First-principles data

A surface Co atom (bonded to 7 Si, and to I of the adsorbate; 0.6 Å below the adsorbate-free surface's top heavy atom) beside reacted TiI4 (split into I3Ti (on Co and Si) and I (on Co and Si)) on clean CoSi2(111) surface with Si–Co–Si trilayer termination (coverage 0.91 per nm²) was studied in r²SCAN ΔSCF on r²SCAN+rVV10 geometries (remark: its lab check passed, but had no case like this; other products may be lower), where its Co 2p3/2 BE shift from the substrate signal equals -0.19 eV, its Co 2p3/2 XPS shift due to initial-state effects, measured from the substrate's own peak equals -0.10 eV and its relaxation contribution to the Co 2p3/2 chemical shift with respect to the substrate peak equals -0.09 eV. Within PBEsol ΔSCF on r²SCAN+rVV10 geometries, a surface Co atom (bonded to 9 Co, and to F of the adsorbate; 0.1 Å above the adsorbate-free surface's top heavy atom; one of 6 alike) beside intact adsorbed WF6 on bare Co(0001) slab (coverage 1.19 per nm²) (remark: its lab check passed, but had no case like this; partly dissociated, with a bond stretched by over 18%; about the mean of a spin-split line) is found to have a Co 2p3/2 BE shift from the substrate signal of -0.16 eV.